First-principles data

| Formula | System | Functional | Seebeck coefficient with 10¹⁹ electrons per cm³ at 300 K from the bands alone [μV/K] | Conductivity mass with 10¹⁹ electrons per cm³ at 300 K [mₑ] | Complexity factor with 10¹⁹ electrons per cm³ at 300 K | Peak power factor with electrons at 300 K for 10 fs [μW/(cm K²)] | Peak power factor with electrons at 300 K for 10 fs along the best axis [μW/(cm K²)] | Ratio of the best axis's peak power factor with electrons at 300 K to the worst axis's at that doping |
|---|---|---|---|---|---|---|---|---|
| sulvanite-type Cu3TaSe4 | temperature: 300, bands: hse06, doping: 19 | Boltzmann transport at a constant relaxation time (r2SCAN's bands fitted to HSE06's, without spin-orbit coupling) | -416 | 1.05 | 3.8 | 15.5 | 15.5 | 1.0 |